Computed values

With rev-vdW-DF2, we obtain for a single Ta adatom on unpassivated Ti-terminated TiN(111) a nearest-neighbour distance to Ti at the preferred adsorption site of 2.61 Å, a vertical adatom height in the most favourable adsorption site, referenced to the clean surface's outermost atom of 1.99 Å, a Bader partial charge at the energetically preferred site of -0.63 e and an adatom local spin magnetic moment, magnitude, by Hirshfeld analysis at the energetically most favorable site of 1.49 Bohr magnetons.

Calculations on Ti(0001) with a single Ti adatom with PBEsol (remark: the program warned about an electronic state) yield a minimum adatom–Ti distance at the TS of the lowest-barrier hop of 2.51 Å, a zTS − z_top(clean) for the lowest-barrier hop of 1.85 Å and a size of the adatom's Hirshfeld spin moment at the activated state of the easiest hop of 1.06 Bohr magnetons.